Calculated properties

According to r2SCAN meta-GGA, tetragonal La2FeTiAsN3 (No. 129) has a volume of 16.0 Å³/atom.
According to r2SCAN meta-GGA, orthorhombic Ba2GaO3 (No. 36) (remark: the magnetic order is undecided) has a largest atomic moment of 0.10 μB and a magnetisation of 0.05 T.
At the r2SCAN meta-GGA level, Cu6ZnSn (Cmcm) shows an energy of formation of -0.02 eV/atom.
According to r2SCAN meta-GGA, the (01-11) surface of RbKBa5MgFe4W2O19 (P3m1) (remark: may be polar) has a surface energy of 0.90 J/m2.
At the r2SCAN meta-GGA level, tetragonal BaMgPb (No. 129) shows a bulk modulus of 31 GPa.
At the r2SCAN meta-GGA level, monoclinic GaSiO2(BO3) (No. 14) shows a density of 3.04 g/cm³, an energy above competing phases of 79 meV/atom and a cohesive energy of 6.01 eV/atom.
According to r2SCAN meta-GGA, BeMo2CN2 (R3m) has a shear modulus of 182 GPa and a Young's modulus of 457 GPa.
At the r²SCAN+rVV10 level, the (21-1) surface of Na4CdO3 (P21/c) shows a surface energy of 0.60 J/m2.
According to r2SCAN meta-GGA, YZnGaO4 (C2/c) has an energy of formation of -2.59 eV/atom.
At the r²SCAN+rVV10 level, HfTiSe3 (C2/m) shows a net moment of 0.00 μB/atom.
According to r2SCAN meta-GGA, Mo3GaC2 (P-6m2) has a density of 8.71 g/cm³, an energy above competing phases of 45 meV/atom, a cohesive energy of 5.95 eV/atom and a states at Fermi level of 0.38 per eV per atom.
According to r2SCAN meta-GGA, NaLa2RuO6 (P21/c) has a largest altermagnetic splitting of 0.13 eV, a mean altermagnetic splitting of 0.019 eV and a lead of the best altermagnetic order over the best other of 0.0 meV per magnetic atom.